1. ordered Cs$_{1.5}$Li$_{1.5}$P (space group R$\bar{3}$m): LDA (remark: doubtful) harmonic mean of the directional hole effective masses 2.828 mₑ
2. CsMgBeBr5 (space group P1): TASK (remark: doubtful) harmonic mean of the directional hole effective masses 3.248 mₑ
3. AlAsSiSe (space group P3m1): r2SCAN+D3(BJ) harmonic mean of the directional hole effective masses 0.387 mₑ
4. BaAu2SiSe4 (space group I222): PBEsol harmonic mean of the directional hole effective masses 0.321 mₑ, Hill-averaged shear modulus G$_H$ 9.65 GPa, modulus of elasticity (Hill average) 26.40 GPa, Hill-averaged Poisson ratio 0.368, longitudinal wave velocity of the polycrystalline aggregate 2.588 km/s, polycrystalline transverse sound velocity 1.183 km/s